DFT results

| Crystal | Symmetry | Case | Method | Remark | Result |
|---|---|---|---|---|---|
| magnetite (Fe3O4) | Fd-3m | Cl substituting for O, 1 in 16 | DFT (PBEsol) | doubtful: the cells may be in different spin or electronic states, so their differences needn't come from the stated change | density of states within about 0.4 eV of the Fermi level 0.836 states/eV per atom; spin polarisation near the Fermi level -60.93 %; net spin moment of the cell 38.56 μB; largest spin moment on one atom 3.678 μB |
| Ti2Nb2Ge7Si | C2 | neutral Nb vacancy (next to 8 Ge and 2 Si), 24-atom cell | SCAN | - | density of states within about 0.4 eV of the Fermi level 0.359 states/eV per atom |
| ordered HfS0.5Te1.5 | Pm | As atom occupying a Te lattice site (site 2 of 3), 1/12 substitution | r²SCAN+D3(BJ) | - | density of states within about 0.4 eV of the Fermi level 0.199 states/eV per atom |
| Au7AgIn6Sn2 | Pmm2 | Zn atom occupying a Sn lattice site (next to 2 Ag and 5 Au), 1/4 substitution | HSE06 hybrid DFT | - | density of states within about 0.4 eV of the Fermi level 0.280 states/eV per atom |
| Pt2PdSi4 | R-3m | neutral N interstitial, supercell size: 28 atoms | r²SCAN+rVV10+SOC | - | density of states within about 0.4 eV of the Fermi level 0.307 states/eV per atom |
| NbW4CN4 | P3m1 | P substituting for N (site 3 of 4), 25% P | r²SCAN+SOC | - | density of states within about 0.4 eV of the Fermi level 0.452 states/eV per atom |
| SrCo2GeP | I4mm | neutral Co interstitial, 25-atom cell | r2SCAN meta-GGA | - | density of states within about 0.4 eV of the Fermi level 0.554 states/eV per atom |
| HfTaC2 | R-3m | Ti atom occupying a Ta lattice site, 1/7 substitution | r2SCAN meta-GGA | - | density of states within about 0.4 eV of the Fermi level 0.253 states/eV per atom |
| SrGe2P2 | R-3m | Si atom occupying a P lattice site, 1/14 substitution | r²SCAN+rVV10 | - | density of states within about 0.4 eV of the Fermi level 0.096 states/eV per atom |
| Ti8N4O | P-4m2 | Cl atom occupying a N lattice site (site 2 of 3), 1/8 substitution | HSE06 hybrid DFT | - | density of states within about 0.4 eV of the Fermi level 0.439 states/eV per atom |
| Ge3BiGaTe6 | Cm | neutral Te monovacancy (site 2 of 6), supercell size: 33 atoms | rVV10 | - | density of states within about 0.4 eV of the Fermi level 0.382 states/eV per atom |
| ZrNb2MoN4 | P3m1 | - | r²SCAN+SOC | - | density of states within about 0.4 eV of the Fermi level 0.350 states/eV per atom |
| PtCu3 | Pm-3m | Er atom occupying a Pt lattice site, 1/8 substitution | DFT (PBEsol) | doubtful | density of states within about 0.4 eV of the Fermi level 0.562 states/eV per atom; spin polarisation near the Fermi level -31.38 % |
| Sr2MgPd4Si3 | P-4m2 | neutral Si-on-Pd antisite (site 1 of 3), 40-atom cell | MS0 | - | density of states within about 0.4 eV of the Fermi level 0.450 states/eV per atom |
| Sb3Te2 | R-3m | neutral Sb vacancy (6-fold site), 65-atom cell | DFT (PBEsol) | - | density of states within about 0.4 eV of the Fermi level 0.543 states/eV per atom |
| TaMn4Ru | F-43m | Ni atom occupying a Ru lattice site, 1/4 substitution | DFT (PBEsol) | doubtful: the average over energy may be far from the value at the Fermi level itself, and can even change the other way | density of states within about 0.4 eV of the Fermi level 1.242 states/eV per atom |
| AgCu7 | P2/m | neutral Ag monovacancy, supercell size: 32 atoms | DFT (PBEsol) | - | density of states within about 0.4 eV of the Fermi level 0.298 states/eV per atom |
| CaMg3 | P63/mmc | Hf atom occupying a Ca lattice site, 1/12 substitution | r²SCAN+SOC | - | density of states within about 0.4 eV of the Fermi level 0.570 states/eV per atom |
| Hf2S | P63/mmc | - | SG4 | - | density of states within about 0.4 eV of the Fermi level 0.476 states/eV per atom |
| Mg2Pd9In | P4/mmm | Ag substituting for In, 1 in 4 | HSE06 hybrid DFT | - | density of states within about 0.4 eV of the Fermi level 0.603 states/eV per atom |
| NbW4Mo | Amm2 | - | r²SCAN+SOC | - | density of states within about 0.4 eV of the Fermi level 0.393 states/eV per atom |
| HfZr3Sb2As2 | P3m1 | - | r²SCAN+SOC | - | density of states within about 0.4 eV of the Fermi level 0.308 states/eV per atom |
| Hf5In3 | P63/mcm | neutral native Hf interstitial, supercell size: 32 atoms | SCAN | - | density of states within about 0.4 eV of the Fermi level 0.858 states/eV per atom |
| La3Co2Ge4 | C2/m | As atom occupying a Ge lattice site (3-fold site), 1/12 substitution | HSE06 hybrid DFT | - | density of states within about 0.4 eV of the Fermi level 0.368 states/eV per atom |
| SnMoSe4 | Cm | - | DFT-LDA | - | density of states within about 0.4 eV of the Fermi level 0.501 states/eV per atom |
| Nb3V2C2N3 | P3m1 | neutral C vacancy (next to 3 Nb and 3 V), 40-atom cell | r2SCAN meta-GGA | - | density of states within about 0.4 eV of the Fermi level 0.459 states/eV per atom |
| La8SbP3Te4 | R-3m | neutral Sb-on-Te antisite (site 2 of 2), 32-atom cell | r2SCAN meta-GGA | - | density of states within about 0.4 eV of the Fermi level 0.402 states/eV per atom |
| NbRh3 | Pm-3m | Pd atom occupying a Nb lattice site, with 25% palladium | HSE06 hybrid DFT | - | density of states within about 0.4 eV of the Fermi level 0.649 states/eV per atom |
| Ti3Mn8Ga | P3m1 | - | DFT-LDA | - | density of states within about 0.4 eV of the Fermi level 1.168 states/eV per atom |
| Nb3WSeTe7 | Cm | Sb atom occupying a Se lattice site, 1/4 substitution | HSE06 hybrid DFT | doubtful: the cells may differ in a second way, such as a distortion that only some of them made, so their differences needn't come from the stated change | density of states within about 0.4 eV of the Fermi level 0.499 states/eV per atom |
| TiPdTe4 | P-3m1 | Sn atom occupying a Ti lattice site, 1/4 substitution | r²SCAN+rVV10 | - | density of states within about 0.4 eV of the Fermi level 0.385 states/eV per atom |
| VAu5 | P2/m | - | r2SCAN meta-GGA | - | density of states within about 0.4 eV of the Fermi level 0.453 states/eV per atom; spin polarisation near the Fermi level 19.87 %; shear modulus (Hill average) 32.74 GPa; Young's modulus (Hill average) 91.37 GPa; largest spin moment on one atom 2.553 μB; Poisson's ratio (Hill average) 0.395 |